Simulation summary

Crystal  Space group  Functional  Result
AlAu6Cu5  P2/m  r2SCAN  electronic density of states N(EF) with SO coupling 0.29 per eV per atom
Ga12PdTb4  Im-3m  r2SCAN  free-carrier plasma energy without interband screening 3.67 eV; lowest bulk plasmon energy 14.38 eV; −ε1/ε2 at 633 nm 0.13; fraction of incident sunlight absorbed by an opaque specimen 33 %; light transmittance τv of a 10 nm layer 15 %; mean imaginary part of the interband dielectric function from 800 to 2500 nm 59
Y2Al  P63/mmc  r2SCAN  C_abs/V of a small sphere in water (400–700 nm) 18 μm²/μm³; C_abs/V of a small sphere in water (700–1350 nm) 5.6 μm²/μm³
AlOsO4  I41md  HSE06  computed smallest direct gap 1.37 eV
Ba3O6Os  P-1  r2SCAN  Bader partial charge averaged over Ba sites 1.57 e; Bader partial charge averaged over Os sites 2.56 e; Bader partial charge averaged over O sites -1.21 e
Cu2HfS4Zn  I-42m  r2SCAN  volume 19.7 Å^3/atom
Ga4Pd4Zr3  Immm  r2SCAN  formation energy -0.68 eV/atom
CaLa3Pd8  R3m  r2SCAN  resistivity–mean free path product along the worst axis 22.7 ×10⁻¹⁶ Ω m²
magnesium boron nitride  P63/m  r2SCAN  ΔE(VB1–VB2) 0.09 eV
C6TiV5  C2/m  r2SCAN  Re(ε) at 633 nm 13; imaginary part of the dielectric constant at a wavelength of 633 nm 18
CrGeIr2  I4/mmm  HSE06  computed energy band gap 0.00 eV
Ir3Np2Zn  R-3m  r2SCAN  reflectivity at 450 nm 54 %; reflectivity at 550 nm 55 %; reflectivity at 633 nm 59 %; reflectivity at 650 nm 60 %